Computed values

| formula | symmetry | functional | mean imaginary part of the interband dielectric function from 800 to 2500 nm |
|---|---|---|---|
| V12MoSi3 | Pmmm, orthorhombic | DFT-r2SCAN | 71 |
| Ta4NiP | I422, tetragonal | DFT-r2SCAN | 40 |
| NbPt3Zn2 | P4/mmm, tetragonal | DFT-r2SCAN | 36 |
| Ba2BiTeO6 | Fm-3m, cubic | DFT-r2SCAN | 0.00 |
| HfTiSbAs | P-6m2, hexagonal | DFT-r2SCAN | 33 |
| BaIn2Sn2 | I4/mmm, tetragonal | DFT-r2SCAN | 28 |
| TaW3 | Cmmm, orthorhombic | DFT-r2SCAN | 37 |
| Y2HfSi2 | P4/mbm, tetragonal | DFT-r2SCAN | 21 |
| Sc3Ni2PdGa3 | P-62m | DFT-r2SCAN | 27 |
| Nb3Rh3Ir2 | Pmmm, orthorhombic | DFT-r2SCAN | 47 |
| SrAg4As2 | P4_2/mnm, tetragonal | DFT-r2SCAN | 9.8 |
| Mn3ZnGa2 | P4/mmm, tetragonal | DFT-r2SCAN | 30 |
| Sc4CSe2 | Cmmm, orthorhombic | DFT-r2SCAN | 16 |
| Y2SnP | R-3m, rhombohedral | r2SCAN+rVV10 | 23 |
| HfTiSi2As2 | P4mm, tetragonal | DFT-r2SCAN | 17 |
| Ti4ZnAlC2 | P-6m2, hexagonal | DFT-r2SCAN | 26 |
| RuSn4 | I4/mmm | DFT-r2SCAN | 26 |
| Fe2RhAu | I4/mmm, tetragonal | DFT-r2SCAN | 23 |
| Ca2Ir2Sn | C2/c, monoclinic | DFT-r2SCAN | 24 |
| SrPdAl6 | P4/mmm | DFT-r2SCAN | 29 |
| TbAgAs2 | Pnma, orthorhombic | DFT-r2SCAN | 16 |
| LaPt2Au10 | Fmmm, orthorhombic | DFT-r2SCAN | 36 |
| Sc2ZrSnB | P4/mmm, tetragonal | DFT-r2SCAN | 8.8 |
| YZrB4 | P6/mmm, hexagonal | DFT-r2SCAN | 7.1 |